Within HSE06 at r2SCAN's lattice, boron-site silicon adjacent to boron-site beryllium in cubic BN in F$\bar{4}$3m, #216 (Cs geometry, charge q = 0) is found to have an interatomic distance d_Si–N from the defect Si, averaged over 4 adjacent N atoms of 1.680 Å and an interatomic distance d_Be–N from the defect Be, averaged over 4 adjacent N atoms of 1.647 Å.